First-principles data

Crystal, Space group, Case, Method, Remark, CBM effective mass [m_0], experiment
AgHS, Pmc21, -, hybrid DFT (HSE06), -, 0.34, -
Si2PN3, "P21, no. 4", in the unit cell of Ge2PN3, DFT-PBEsol, -, 0.75, -
FePSe, "P21/c, no. 14", under uniaxial strain of +1.5% in the [001] direction, GAM, doubtful: the gap is so narrow that the bands may be inverted, 2.24, -
MgGeO3, P21/m, -3% uniaxial strain along [010], LMBJ, -, 0.53, -
Kr, "Im-3m, no. 229", -, r2SCAN+D3(BJ), -, 0.48, "Kr (solid, Fm-3m): electron mass 0.5 m_e (from Wannier series of methyl iodide impurity, impurity absorption spectra)"
CTe2, "Pnma, no. 62", -, mBJ, -, 0.94, -
ordered Mg0.5Hg0.25Zn0.25Te, "Cm, no. 8", -, hybrid DFT (HSE06), -, 0.14, -
HfSiO4, "I41/amd, no. 141", under uniaxial strain of -1% in the [001] direction, DFT (r2SCAN), doubtful: two programs disagree under PBEsol, 3.16, -
CsLi2I3, "P-4m2, no. 115", -, DFT (r2SCAN), -, 0.35, -
Al3Ga3S6TeSe2, "Cm, no. 8", "biaxial ε_∥ = +2%, (001) plane", TASK, -, 0.46, -
Ga2ScAlO6, "C2/m, no. 12", in the unit cell of Lu2ScAlO6, WC, -, 0.27, -
KCd2Mg2As3, "R-3m, no. 166", -, DFT (r2SCAN), doubtful: the gap is so narrow that the bands may be inverted, 0.04, -